According to PBEsol+D3(BJ), Sb2Ga2SSe5 (P-3m1, no. 164) (+1% strain along [11-20], no Poisson relaxation) has a density of electronic states g(E) within roughly 0.2 eV on either side of the Fermi level of 0.182 states/eV per atom. According to PBEsol+DMFT, MnRh2Cd4 (P4/mmm, no. 123) has a maximum PM-phase persistent d-shell moment of 3.657 μB and a maximum equal-time d-shell moment of 3.748 μB. According to MS2, Hf4TiN4 (I4/m, no. 87) has a density of electronic states g(E) within roughly 0.2 eV on either side of the Fermi level of 0.442 states/eV per atom. At the HSE06 level, Mg4Pt3In (P4/mmm) shows a theoretical bandgap energy of 0.00 eV. According to SCAN+rVV10, beta-cristobalite SiO2 (I-42d) (+2.4% biaxial strain in the (100) plane, other dimensions held) has a direction-averaged hole mass m_h (harmonic mean) of 3.176 m_0, a strain energy of 5.515 meV atom⁻¹ and a direction-averaged in-plane stress σ_ip (positive for tension) of 2.668 GPa. At the HSE06 level, BeCu3S4 (P-43m, no. 215) shows a Hill-averaged Poisson ratio of 0.332, a polycrystalline longitudinal sound velocity of 5.665 km/s, an aggregate shear-wave velocity V_S of 2.844 km/s and a Debye characteristic temperature from elastic data of 372.0 K. At the HSE06 level, C5FeSe5 (C2/c, no. 15) (+2% (100) biaxial strain, out-of-plane dimension fixed) shows a theoretical bandgap energy of 2.27 eV. At the PBEsol level, Mo2GaSi (P6_3/mmc, no. 194) shows a formation energy per atom of 0.07 eV/atom. According to SG4, BaGa2O4 (Pnma, no. 62) has a theoretical E_g^dir of 2.171 eV. According to MACE-MPA-0 (machine-learned potential), CaYCo2Ga (Imm2) has a lowest optical-branch frequency at the BZ center (negative for an imaginary mode) of 107.3 cm-1. According to PBEsol, Ru3CoPtNi (P4mm, no. 99) has a net magnetic moment μ of 0.19 Bohr magnetons per atom. At the r2SCAN level, CdPb4S5 (I4/mmm, no. 139) (keeping the CdPb4Se5 lattice) shows a theoretical bandgap energy of 1.28 eV. According to HSE06, Ni4Cu5 (I4/mmm, no. 139) (remark: doubtful) has a cell volume per atom of 11.8 Å³/atom. At the PBEsol level, YBiO2Te (P2_1/m, no. 11) shows a median optical transition energy E_med of 3.994 eV and a direction-averaged hole mass m_h (harmonic mean) of 0.376 m_0. According to r2SCAN+rVV10, V3Ag (Pm-3m, no. 221) (at a pressure of 2.5 GPa) has a density of electronic states g(E) within roughly 0.2 eV on either side of the Fermi level of 1.603 states/eV per atom and a mean Fermi speed of 2.455 10⁵ m/s. According to PBEsol+DMFT, Cs2KMoBr6 (Fm-3m, no. 225) has a maximum PM-phase persistent d-shell moment of 2.859 μB and a maximum equal-time d-shell moment of 3.056 μB. According to PBEsol, CuPt-ordered Ga2PAs (at a pressure of 0.5 GPa) (remark: without LO-TO splitting) has a top zone-centre optical mode of 353 cm-1. At the rev-vdW-DF2 level, C6NH6Br3 (P2_1/m, no. 11) (remark: doubtful) shows a direction-averaged hole mass m_h (harmonic mean) of 2.084 m_0. According to LDA, NbSn2Se2S4 (C2/m, no. 12) (+0.75% equibiaxial strain in (001)) has a density of electronic states g(E) within roughly 0.2 eV on either side of the Fermi level of 0.282 states/eV per atom. According to rSCAN, Ni3C (Pnma) has a density of electronic states g(E) within roughly 0.4 eV on either side of the Fermi level of 0.639 states/eV per atom. According to TM, HfTiVS6 (P3m1, no. 156) (keeping the HfTiVSe6 lattice) has a net magnetic moment μ of 0.11 Bohr magnetons per atom. At the MACE-MPA-0 (machine-learned potential) level, Mg2CdCu4O7 (R3m, no. 160) shows a lowest optical-branch frequency at the BZ center (negative for an imaginary mode) of 27.48 cm-1. According to rVV10, VS2H (R3m, no. 160) has a lowest optical-branch frequency at the BZ center (negative for an imaginary mode) of 233.6 cm-1. At the PET-OMAD-S (machine-learned potential) level, NaGeSb (P6_3mc, no. 186) (remark: without LO-TO splitting) shows a top zone-centre optical mode of 218 cm-1. According to HSE06, La3Y3P2As4 (C2) (+3% uniaxial strain along [010]) has a density of electronic states g(E) within roughly 0.4 eV on either side of the Fermi level of 0.059 states/eV per atom. At the r2SCAN level, Co6NiTa2V2 (P3m1, no. 156) (-1.5% equibiaxial strain in (0001)) shows a cell volume per atom of 12.0 Å³/atom. According to HSE06, SrHfSe3 (I4/mcm, no. 140) has a cell volume per atom of 26.6 Å³/atom. According to PBEsol, La2Mo4O15 (P2_1/c, no. 14) (+0.5% equibiaxial strain in (001)) has a cell volume per atom of 14.6 Å³/atom. According to WC, Fe6PtPd (Fm-3m, no. 225) has a formation energy per atom of 0.02 eV/atom. According to PBEsol, Ba2ZnWO6 (Fm-3m) has a G_Hill of 62.43 GPa, a Hill-averaged Young's modulus of 163.5 GPa, an elastic modulus C11 of 197.0 GPa, an elastic modulus C12 of 115.8 GPa and an elastic modulus C44 of 83.31 GPa. According to HSE06+D3, C13H6F3I2N (P2_12_12_1, no. 19) (at a pressure of 2 GPa) has a theoretical bandgap energy of 2.93 eV. According to evGW@r2SCAN, Ba2AgLiTe2F2 (P-4m2, no. 115) (applied [001]–[100] shear of +2.25%) has a theoretical E_g^dir of 3.696 eV and a median optical transition energy E_med of 6.622 eV.